1. amorphous SiO₂ surface bearing 4.1 OH groups per nm², reaction O-H* + HfCp(NMe2)3 → O-Hf(C5H5)(NMe2)2* + HNMe2 (HfCp(NMe2)3 = (cyclopentadienyl)tris(dimethylamido)hafnium) at a full inhibitor layer of 1,2,4-triazole (bound by triazole + OH* → C2H2N3* + H2O; 3.4 per nm²), simulation cell cross-section 1.45 nm²: ωB97M-V//r²SCAN+rVV10 (remark: not checked against measurements; from a constrained structure, not a true saddle; one patch of a glass that a learned potential made; the slab has a lower form) transition-state level, with the zero of energy at the separated reactants 0.69 eV, Ea from the adsorbed state 1.72 eV, shift of the transition-state energy by the inhibitor, inhibited less uninhibited surface, each at its best site 2.40 eV
2. clean Ru(0001), reaction Ru(chd)(CO)3 → Ru(chd)(CO)2* + CO* (Ru(chd)(CO)3 = tricarbonyl(1,3-cyclohexadiene)ruthenium) at a full inhibitor layer of acetic acid (bound by AcOH → C2H3O2* + ½ H2; 7.6 per nm²), simulation cell cross-section 1.57 nm²: optB88-vdW//r²SCAN+rVV10 (remark: not checked against measurements; a surface atom is drawn up, over an unknown barrier; the inhibitors move aside, over an unknown barrier; the top may be a constrained point on the way into the layer) transition-state level, with the zero of energy at the separated reactants 3.28 eV, shift of the transition-state energy by the inhibitor, inhibited less uninhibited surface, each at its best site 6.51 eV
3. amorphous TiO₂ surface bearing 4.1 OH groups per nm², reaction O-[C3H9Si]* + HfCl4 → O-HfCl3* + [C3H9Si]Cl at a full inhibitor layer of (dimethylamino)trimethylsilane (bound by SiMe3(NMe2) + H* → SiC3H9* + C2H7N; 3.4 per nm²), less one molecule per cell,, simulation cell cross-section 1.46 nm²: r²SCAN+rVV10 (remark: not checked against measurements; one patch of a glass that a learned potential made) transition-state level, with the zero of energy at the separated reactants -0.05 eV, Ea from the adsorbed state 1.76 eV, reaction energy with the products still adsorbed, referenced to the separated reactants -0.90 eV, reaction energy between isolated reactants and isolated products 0.12 eV
4. bare TiN(100) surface, reaction [C4H9S]* + WF6 → F* + [C4H9S]WF5 at a full inhibitor layer of butanethiol (bound by BuSH → C4H9S* + ½ H2; 5.6 per nm²), less one molecule per cell,, simulation cell cross-section 1.78 nm²: r²SCAN+rVV10 (remark: not checked against measurements; an unconfirmed saddle; the reference layer relaxed to a lower form) transition-state level, with the zero of energy at the separated reactants -0.41 eV, Ea from the adsorbed state 0.21 eV
5. clean Cu(111), reaction [C6H13S]* + HfCp(NMe2)3 → NMe2* + [C6H13S]Hf(C5H5)(NMe2)2 (HfCp(NMe2)3 = (cyclopentadienyl)tris(dimethylamido)hafnium) at a full inhibitor layer of hexanethiol (bound by HexSH → C6H13S* + ½ H2; 6.1 per nm²), simulation cell cross-section 1.48 nm²: optB88-vdW//r²SCAN+rVV10 (remark: not checked against measurements; a structure isn't fully relaxed; a surface atom is drawn up, over an unknown barrier; from a constrained structure, not a true saddle) transition-state level, with the zero of energy at the separated reactants 2.48 eV, Ea from the adsorbed state 3.14 eV
6. amorphous Si3N4 with 4.3 NH2 and 4.3 NH per nm², reaction [C4H10N]H* + HfCp(NMe2)3 → [C4H10N]Hf(C5H5)(NMe2)2* + HNMe2 (HfCp(NMe2)3 = (cyclopentadienyl)tris(dimethylamido)hafnium) at a full inhibitor layer of butylamine (bound by BuNH2 → C4H11N*; 1.7 per nm²), 1.16 nm² cell: r²SCAN+rVV10 (remark: not checked against measurements; an unconfirmed saddle; its edge-sharing tetrahedra may be unusually reactive; one patch of a glass that a learned potential made; other bonds change too; the slab has a lower form) transition-state level, with the zero of energy at the separated reactants -0.02 eV, Ea from the adsorbed state 1.05 eV
7. clean Mo(110), reaction HfCl4 → HfCl3* + Cl* at a full inhibitor layer of ethanol (bound by EtOH → C2H5O* + ½ H2; 5.9 per nm²), simulation cell cross-section 1.54 nm²: optB88-vdW//r²SCAN+rVV10 (remark: not checked against measurements; a higher saddle may lie on the way; from a constrained structure, not a true saddle; includes a rearrangement of the surface; the inhibitors move aside, over an unknown barrier; the top may be a constrained point on the way into the layer) transition-state level, with the zero of energy at the separated reactants 0.41 eV, shift of the transition-state energy by the inhibitor, inhibited less uninhibited surface, each at its best site 3.17 eV
8. organosilicate glass (SiCOH) with 25% of its bridges as Si-CH₂-Si (Si₃₂C₁₆O₄₈H₃₂ model), reaction Si-O + HBr → Si-Br + H-O of one molecule with one Si-O bond, 3 typical bonds, averaged: rev-vdW-DF2 on r²SCAN+rVV10 geometries (remark: barely checked against measurements; the glass is a bond-switching model; probably about 0.2 eV too low, to judge by coupled cluster on molecules; at some sites the attacked bond doesn't fully break) TS energy (relative to the isolated molecule and bare glass) 1.52 eV, activation energy relative to the molecule's lowest-energy state next to the bond 1.40 eV
9. amorphous HfO₂ surface bearing 6.7 OH groups per nm², reaction [C4H10O3P]H* + HfCp(NMe2)3 → [C4H10O3P]Hf(C5H5)(NMe2)2* + HNMe2 (HfCp(NMe2)3 = (cyclopentadienyl)tris(dimethylamido)hafnium) at a full inhibitor layer of butylphosphonic acid (bound by BuPO3H2 + OH* → PC4H10O3* + H2O; 3.3 per nm²), simulation cell cross-section 1.19 nm²: r²SCAN+rVV10 (remark: not checked against measurements; one patch of a glass that a learned potential made; the top may be a constrained point on the way into the layer) transition-state level, with the zero of energy at the separated reactants -0.68 eV
10. amorphous Al₂O₃ surface bearing 7.2 OH groups per nm², reaction O-H* + MoO2Br2 → O-MoO2Br* + HBr at a full inhibitor layer of acetylacetone (enol) (bound by Hacac + OH* → C5H7O2* + H2O; 3.6 per nm²), less one molecule per cell,, simulation cell cross-section 1.11 nm²: rev-vdW-DF2//r²SCAN+rVV10 (remark: not checked against measurements; an unconfirmed saddle; one patch of a glass that a learned potential made; the slab has a lower form) transition-state level, with the zero of energy at the separated reactants -0.32 eV, Ea from the adsorbed state 0.47 eV, shift of the transition-state energy by the inhibitor, inhibited less uninhibited surface, each at its best site 0.43 eV
11. clean W(110), reaction [C4H10O3Si]H* + HfCl4 → [C4H10O3Si]HfCl3* + HCl at a full inhibitor layer of butyltrihydroxysilane (bound by Si(nBu)(OH)3 → SiC4H11O3* + ½ H2; 5.4 per nm²), less one molecule per cell,, simulation cell cross-section 1.48 nm²: rev-vdW-DF2//r²SCAN+rVV10 (remark: not checked against measurements; from a constrained structure, not a true saddle; the reference layer relaxed to a lower form) transition-state level, with the zero of energy at the separated reactants 0.42 eV, Ea from the adsorbed state 0.74 eV
12. CaMgSi₂O₆ glass, reaction Ca-O + H2O → Ca-OH + H-O of one molecule with one Ca-O bond, 2 typical bonds, averaged: r²SCAN on r²SCAN+rVV10 geometries (remark: barely checked against measurements; a learned potential made the glass; probably about 0.2 eV too low, to judge by coupled cluster on molecules; the search is unsure in glasses with a metal; many such bonds gave no path; the molecule may have easier ways to react; at some sites the attacked bond doesn't fully break) TS energy (relative to the isolated molecule and bare glass) 1.29 eV
13. low-k organosilicate glass (SiCOH) with a 1:3 CH3:Si ratio (Si₃₀C₁₀O₅₅H₃₀ supercell), reaction Si-CH3 + HF → Si-F + CH4 of one molecule with one Si-CH3 bond, for one representative 1.84 Å Si–C bond, attacked Si coordinated by 3 O and 1 C, leaving C by 3 H and 1 Si, at 111°, 111° and 111° to the breaking bond: r²SCAN+rVV10 (remark: barely checked against measurements; the glass is a bond-switching model; probably about 0.2 eV too low, to judge by coupled cluster on molecules) TS energy (relative to the isolated molecule and bare glass) 1.36 eV, activation energy relative to the molecule's lowest-energy state next to the bond 1.91 eV
14. Cu₂O(100) with 5.6×10¹⁴ cm⁻² bridging OH (copper native oxide model), reaction [C6H6N]* + Hf(NMe2)4 → NMe2* + [C6H6N]Hf(NMe2)3 (Hf(NMe2)4 = tetrakis(dimethylamido)hafnium) at a full inhibitor layer of aniline (bound by aniline + OH* → C6H6N* + H2O; 4.2 per nm²), less one molecule per cell,, simulation cell cross-section 1.43 nm²: HSE06-D3(BJ)//r²SCAN+rVV10 (remark: not checked against measurements; a higher saddle may lie on the way; an unconfirmed saddle) transition-state level, with the zero of energy at the separated reactants 1.87 eV, Ea from the adsorbed state 2.87 eV
15. amorphous MoO3 with 4.1 OH per nm² (a model of molybdenum's native oxide), reaction MoCl5 → MoCl4* + Cl* at a full inhibitor layer of ethanol (bound by EtOH + OH* → C2H5O* + H2O; 3.4 per nm²), less one molecule per cell,, 1.46 nm² cell: HSE06-D3(BJ)//r²SCAN+rVV10 (remark: not checked against measurements; from a constrained structure, not a true saddle; one patch of a glass that a learned potential made; the top may be a constrained point on the way into the layer) transition-state level, with the zero of energy at the separated reactants -0.82 eV, shift of the transition-state energy by the inhibitor, inhibited less uninhibited surface, each at its best site -0.40 eV
16. disordered RuO₂ layer on Ru(0001), with 3.8 OH per nm² (a model of ruthenium's native oxide), reaction HfCl4 → HfCl3* + Cl* at a full inhibitor layer of (dimethylamino)trimethylsilane (bound by SiMe3(NMe2) + H* → SiC3H9* + C2H7N; 2.5 per nm²), less one molecule per cell,, simulation cell cross-section 1.57 nm²: rev-vdW-DF2//r²SCAN+rVV10 (remark: not checked against measurements; its electronic state is in doubt; one patch of a glass that a learned potential made) transition-state level, with the zero of energy at the separated reactants -0.65 eV, Ea from the adsorbed state 1.48 eV, shift of the transition-state energy by the inhibitor, inhibited less uninhibited surface, each at its best site 1.00 eV, reaction energy with the products still adsorbed, referenced to the separated reactants -1.64 eV